Crystal, Space group, System, Functional, Remark, Result
(01-12) InF3 surface, -, "reaction In* + 3 F* + 2 CH3CN(g) → In vacancy + InF3(CH3CN)2(g) at a top In atom (originally bonded to 6 F), 1.17 nm² supercell", HSE06-D3(BJ)//r²SCAN+rVV10, not checked against measurements, ΔE_overall per atom removed 3.14 eV
diamond cubic Si, Fd-3m, "Ga on Si's site next to interstitial Co, charge 0, spin 1, about C3v symmetry, nucleus: Si with 4 Si at 2.35 to 2.36 Å, 4.55 Å from the atom with the most spin, mean of 3 alike", HSE06, -, net spin within the atom's Voronoi cell 0.006 electrons; s-projected spin magnetization within the atom's PAW sphere 0.001 electrons; p-projected spin magnetization within the atom's PAW sphere 0.002 electrons
"AlI adsorbed on the P-precovered (7.9 nm⁻²), Al/Rh-terminated RhAl(110) surface", -, supercell area of 1.01 nm², RPBE//rev-vdW-DF2, the same calculation in rev-vdW-DF2 missed its lab check on clean surfaces; the surface itself rearranges; the layer rearranges into a lower form than its reference; the search may have missed a lower arrangement of the layer, adsorbate binding energy (negative = attractive) -1.60 eV; change in adsorption energy relative to the clean surface (positive = weaker binding) 1.09 eV
Ir(111) (clean), -, "band of the in-plane vibration of H bonded to three Ir (the 2nd highest in wavenumber of 3 such; one mode per cell) at the reacting site after the step SiH3* → SiH2* + H* (earlier: SiH4 dissociates at its bond to H), 1.0 nm² surface cell", rev-vdW-DF2, "not checked against measurements; one H had left the Si atom beforehand, which the equation doesn't show; the product may have lower forms", IR band intensity per simulation cell (electric field along the surface normal) 0.1 km/mol
hexagonal lanthanum(III) oxide, -, "Al incorporated on the La sublattice complexed with a missing O atom, charge -1, spin 1/2, on the O site with 4 La at a mean 2.39 Å, about Cs symmetry, nucleus: La with 6 O at 2.35 to 2.86 Å, 3.83 Å from the atom with the most spin", DD-PBE0 on HSE06 geometries, -, net spin within the atom's Voronoi cell 0.137 electrons
Cu on the Mo site at the tetragonal MoSi2(110)/N-terminated wurtzite AlN(000-1) coincidence interface, -, "solute coverage 1 atom per 0.71 nm², 4:9 coincidence cell, 0.1° rotation, AlN strained -2.8% and -3.1%", r2SCAN, "not checked against measurements; an idealized interface, with no sites tried inside the AlN; may depend strongly on the coverage; the conductor would break within itself first; the fracture surfaces are metastable; includes a transfer of charge that parted faces wouldn't have", impurity segregation energy to the cleaved AlN face from substitutional solution in bulk MoSi2 (negative favours segregation) -4.15 eV
gas-phase ion-pair formation e⁻ + TeCl(SMe) → TeCl⁻ + SMe⁺ (rearranged) + e⁻, -, -, B2GP-PLYP-D3(BJ)//ωB97X-D3(BJ), not checked against measurements, thermochemical threshold at 0 K 7.84 eV
platinum dialuminide, Fm-3m, "fluorite lattice, [100] tensile loading under constant 4 GPa hydrostatic confinement, all other strains free to relax, stress and strain as increments from the hydrostatic preload", r2SCAN, past the first instability in r2SCAN, relative change in volume ΔV/V_0 under 40% tensile strain 10.0 %; relative change in volume ΔV/V_0 under 42.5% tensile strain 11.1 %; relative change in volume ΔV/V_0 under 45% tensile strain 12.2 %; relative change in volume ΔV/V_0 under 47.5% tensile strain 13.2 %; relative change in volume ΔV/V_0 under 50% tensile strain 14.3 %; relative change in volume ΔV/V_0 under 52.5% tensile strain 15.5 %
dissociation of Ru(CO)5* into Ru(CO)4* and CO* on the Ru(0001) surface precovered with CO at 7.5 nm⁻², -, supercell area of 1.59 nm², RPBE//rev-vdW-DF2, the saddle has no imaginary mode on a rigid slab, "transition-state level on the energy profile, with the gas-phase reactant as zero 0.16 eV; coverage-induced shift of the transition-state energy from its clean-surface value, both relative to the gas phase 2.39 eV"
otherwise H-passivated C(110) diamond surface, -, "reaction H(g) + F* → HF(g) (abstraction by a radical) at a surface C atom, H on an adjacent C, 1.07 nm² surface cell", transition-state theory on HSE06-D3(BJ)//r²SCAN+rVV10, r2SCAN+rVV10 missed its lab check on barriers, log10 of the rate in s⁻¹ per unoccupied site for gas-phase reactant at 1 Torr crossing the barrier at 700 °C 1.2; log10 of the rate in s⁻¹ per unoccupied site for gas-phase reactant at 1 Torr crossing the barrier at 900 °C 2.0; log10 of the rate in s⁻¹ per unoccupied site for gas-phase reactant at 1 Torr crossing the barrier at 1100 °C 2.6
"O(ads) on the (Al,Ru)-terminated (110) face of RuAl", -, "O at 1.3 at./nm², strongest binding site", rev-vdW-DF2, -, height of O relative to the top atomic plane of the clean surface 1.09 Å; nearest O–Al separation 1.80 Å; nearest O–Ru separation 2.03 Å; net Bader charge of O -1.15 e
amorphous InGaZnO4 surface with OH at an areal density of 6.9 nm⁻², -, "C atom (in C5H14NOSn; bonded to 3 H and N; one of 2 alike) of the adsorbed product of the step O-Sn(iPr)(NMe2)2* + H2O → O-Sn(iPr)(NMe2)(OH)* + HNMe2 (earlier: Sn(iPr)(NMe2)3 binds at O-H and loses NMe2 as HNMe2), surface coverage 0.86 nm⁻²", r²SCAN+rVV10, "one small patch, and a learned potential made the glass; the surface is metastable, as it has a lower form; the product may have lower forms", shortest C-H bond distance 1.09 Å; length of the longest carbon–hydrogen bond 1.10 Å; d(C–N) 1.48 Å; perpendicular height above the outermost heavy atom of the adsorbate-free substrate 1.3 Å
titanium monoaluminide, P4/mmm, "L1₀, (111)[1-10] shear, other stresses relaxed", r2SCAN, "run without spin, though a magnetic state lies lower at the highest stress", relative change in shear-plane spacing at 1.4% shear strain 0.0 %; relative change in shear-plane spacing at 3.5% shear strain 0.0 %; relative change in shear-plane spacing at 7% shear strain 0.1 %; relative change in shear-plane spacing at 10.5% shear strain 0.3 %; relative change in shear-plane spacing at 14% shear strain 0.5 %; relative change in shear-plane spacing at 17.5% shear strain 0.8 %
the reaction Zr(cyclo[C(CH3)CHCCHCH])(MeCp)* → Zr(MeCp)* + cyclo[C(CH3)CHCCHCH]* on Al-terminated D023-ZrAl3(110), -, -, r²SCAN+rVV10//rev-vdW-DF2, "this method puts whole depositions too far uphill; an adsorbate's ring lies on the surface, and has nearly left its metal", "reaction energy E_rxn, non-interacting separate adsorbates 0.30 eV"
first intermediate in the aqueous cleavage of the Si-H bond of SiH2(CH3)-H (a cluster model of hydrogen-rich SiC or SiCO) by OH⁻, -, "3 further explicit waters, etchant at 1 mol/L, associative path; at this point: adduct", ωB97M-V/SMD//B3LYP-D4, -, Wiberg bond order between the central Si and the leaving H 0.90; IAO partial charge of the central Si 0.86 e; charge of the departing H atom in the intrinsic atomic orbital basis -0.21 e; Wiberg bond index (WBI) for the new Si-O bond 0.33
amorphous WO3 network, -, "reaction W-O + H2O → W-OH + H-O of one molecule with one W-O bond, one bond chosen as representative, 1.83 Å long, coordination 6 O at the attacked W and 2 W at the leaving O, angle at that O 112°", r²SCAN on r²SCAN+rVV10 geometries, "not checked against measurements; a learned potential made the glass; other bonds change too; its cells are open ones, with large voids; the search is unsure in glasses with a metal", ΔE(free molecule + empty glass → pre-reaction complex) -1.15 eV
"breaking of the Ge-Si bond in a cluster model of SiGe, Ge(SiH3)2(OH)-SiH3, by HF with H3O⁺ participation in the aqueous phase", -, "direct mechanism with no adduct intermediate, 3 additional explicit waters, preformed etchant complex at 1 mol/L", ωB97M-V/SMD//B3LYP-D4, this method missed its lab check, "electronic energy of the entrance-channel complex relative to the separated-reactant asymptote -52.4 kJ mol⁻¹; relative electronic energy of the TS (Ge-F formation, Ge-Si cleavage, 2 H transfers) vs. separated reactants 111.3 kJ mol⁻¹; product complex (PC) electronic energy relative to infinitely separated reactants -75.3 kJ mol⁻¹"
H at an O vacancy near the interface of SiO2 with relaxed Si0.25Ge0.75(001), -, 0.0 Å into the a-SiO2 from interface 1, HSE06, one site in one model, "net spin magnetic moment in charge state 0 1 Bohr magnetons; distance from the H atom to its nearest bonded neighbor, Si, in the 0 charge state 1.497 Å; IAO-based partial atomic charge on H at total charge 0 -0.11 e; maximum on-site spin moment from Hirshfeld partitioning, on Ge, charge state 0 0.42 Bohr magnetons"
gas-phase ligand exchange Rh(hfac)(CO)2 + BH3 → RhH(CO)2 + BH2OC(CF3)(CHC(CF3)(O)), -, hfac: hexafluoroacetylacetonate, PW6B95-D3(BJ)//ωB97X-D3(BJ), not checked against measurements, ΔH of reaction at 298 K -2.9 kJ mol⁻¹
hydroxylated anatase TiO2(001) surface (4.7 terminal OH/nm²), -, "O atom (in CH3O3S; bonded to S; accepting an H bond from O) of reacted MeSO3H (split into CH3O3S (on Ti) and H (on O)), surface coverage 0.78 nm⁻²", HSE06 ΔSCF on r²SCAN+rVV10 geometries, not checked against measurements; the real surface's full reconstruction is left out; other products may be lower, ΔBE(O 1s) relative to gas-phase MeSO3H (O bonded to S) -0.66 eV
"fluorinated rutile GeO2(110), with 5.6 terminal F and 5.6 bridging F per nm²", -, "recoil ejection of Ge from the surface, single MD trajectory, 17.16 eV outward normal recoil of Ge (4 Ge-O, 2 Ge-F surface bonds, depth 1.96 Å below the top atom), cell area 1.07 nm², 0 K", r²SCAN molecular dynamics, -, "polar ejection angle θ of GeF2 at the moment of escape 6 deg; lateral kinetic energy of GeF2 as it clears the surface 0.02 eV; kinetic part of the GeF2 rovibrational energy at escape 0.17 eV; slab KE as the GeF2 fragment clears the surface 2.47 eV; max atomic displacement (slab atoms, at the time of GeF2 escape) 0.38 Å"
polar orthorhombic (Pca21) HfO2 with Ti on 12.5% of the cation sites, -, "(111) film at +2% biaxial strain, one quasi-random Hf28Ti4O64 cell, uniform polarization reversal with the polar and spacer layers swapping roles", HSE06 on r²SCAN+rVV10 geometries, "not checked against measurements; may be too low, as this method's own top may lie elsewhere", switching barrier E_b 0.8 meV per formula unit
amorphous In-Zn mixed oxide with a molar In-to-Zn ratio of 5:1, -, "O atom (neighbours Zn at 1.88 Å (which has 4 O), In at 2.03 Å (5 O), In at 2.08 Å (5 O); 2.62 Å from the defect) at an O vacancy holding one H (charge +1; as H on metal; the missing O was bonded to 3 In; nearest metals In at 2.0 Å, In at 2.3 Å, In at 2.3 Å, Zn at 3.0 Å and In at 3.4 Å)", LAK on r²SCAN geometries, such values missed their lab check; a learned potential made the glass, ¹⁷O QCC (C_Q) 3.71 MHz; EFG asymmetry parameter η 0.60
S at the Σ3 (112)[1-10] symmetric tilt grain boundary of bcc W, -, one segregated atom for every 0.74 nm² of boundary, PBEsol, the same calculation in r2SCAN missed its lab check, "solute binding energy at the most stable site relative to a substitutional site in bulk W, negative if bound -0.55 eV"
"hydroxylated α-cristobalite SiO2(101) (single silanols, 4.9 OH/nm²)", -, "band of the Si-O stretch of O bonded to Hf and Si (mixed with the Hf-O stretch of O bonded to Hf and Si; one mode per cell) at the reacting site before the step Hf-O-H* + Hf(NMe2)4 → Hf-O-Hf(NMe2)3* + HNMe2 (earlier: HfCl4 binds at O-H and loses Cl as HCl, then H2O replaces the grafted group's Cl with OH, releasing HCl (three times)), 1.6 nm² surface cell", PBEsol, not checked against measurements, IR band intensity per simulation cell (electric field along the surface normal) 170 km/mol
CH3CH2I* → C2H5* + I* on Rh(111) precovered with 9.9 F/nm², -, supercell area of 1.01 nm², rev-vdW-DF2, -, "d_TS(C-I), breaking bond 2.98 Å; TS imaginary mode frequency with a frozen slab (absolute value) 150 cm-1; net atomic Bader charges summed over the adsorbate in the transition state 0.79 e; ZPVE correction to the forward barrier height -0.09 eV"
an O vacancy with added 2 H near the interface of amorphous HfO2 on amorphous SiO2, -, 2.0 Å into the amorphous HfO2 from interface 1, r2SCAN, one site in one model; this method missed its lab check, "oxygen-hydrogen bond length, charge state +2 0.971 Å; harmonic O-H stretch wavenumber, charge state +2 3620 cm-1; anharmonically corrected O-H stretching frequency, q = +2 3408 cm-1; harmonic vibrational frequency of the O-D stretch, charge +2 2636 cm-1; O-D stretch frequency including anharmonicity, defect charge +2 2523 cm-1"
elementary step Ni(CH3CH(CH2)NCHCHNCH(CH3)CH3)_ad → Ni_ad + CH3CH(CH2)NCHCHNCH(CH3)CH3_ad on aluminum-terminated NiAl(100), -, -, RPBE//rev-vdW-DF2, -, E_a from the adsorbed reactant 0.99 eV
isolated slab with 6 metal-atom layers built from bulk antipolar Pbca Hf0.5Zr0.5O2 in the (100) orientation, -, "hkl relative to a 10.0 Å × 5.2 Å × 5.1 Å cell, alternating Hf and Zr cation planes, each surface covered with 1 HF per 27 Å² cell", r²SCAN+rVV10, not checked against measurements, "surface stress component parallel to the 5.06 Å lattice vector (positive = tensile) -2.60 N/m; surface stress ⊥ 5.06 Å cell edge (+ tensile, − compressive) 0.26 N/m; absolute in-plane shear surface stress parallel to the 5.06 Å cell edge 0.02 N/m"
isolated W adatom on Cu(111) with 25% Pb in the top layer, -, -, transition-state theory on r²SCAN+rVV10, "not checked against measurements; the adatom is metastable, as it's lower once it enters or rearranges the surface; functionals disagree on its spin; the added element's arrangement is assumed", single-path hopping rate in the most favourable direction at 25 °C 0.64 s⁻¹; single-path hopping rate in the most favourable direction at 100 °C 220 s⁻¹; single-path hopping rate in the most favourable direction at 250 °C 170000 s⁻¹; single-path hopping rate in the most favourable direction at 400 °C 6.7e+06 s⁻¹
amorphous In-Ga mixed oxide with a molar In-to-Ga ratio of 1:1, -, "Ga atom (bonded to 5 O; to 4 O without the defect; 3.51 Å from the defect) at an O vacancy (charge 0; the missing O was bonded to 1 In and 2 Ga; nearest metals In at 1.3 Å, Ga at 1.6 Å, In at 3.5 Å, Ga at 3.5 Å and Ga at 3.5 Å)", LAK on r²SCAN geometries, such values missed their lab check; a learned potential made the glass; includes a lasting rearrangement of the glass, ⁷¹Ga quadrupolar coupling constant C_Q -20.2 MHz
antipolar orthorhombic (Pbca) ZrO2 with Al on 3.12% of the cation sites and V on 3.12% of the cation sites, -, "stress-free, one quasi-random Zr30AlVO64 cell", LDA, not checked against measurements, ΔE relative to the polar Pca2_1 phase -6.4 meV per formula unit